| compound | space group | system | functional | a-axis lattice constant [Å] | lattice constant b [Å] | unit cell dimension c [Å] | ρ_calc [g/cc] | mean nearest-neighbour distance [Å] | distance from zirconium to the closest atom in its first coordination shell [Å] |
|---|---|---|---|---|---|---|---|---|---|
| Zr2CrSi6 | C222 | biaxial ε∥ = -3.6%, (100) plane | PBE | 4.889 | 8.228 | 6.422 | 5.180 | 2.488 | 2.576 |